Computed values

At the WC level, Zr$_2$TaGe$_6$ [C222] (remark: doubtful: it includes the strain energy of another functional's geometry) shows an energy of mixing ΔE$_{mix}$ (reference states: ZrGe$_2$ and TaGe$_2$, both in space group P6222) of -11.58 meV per atom.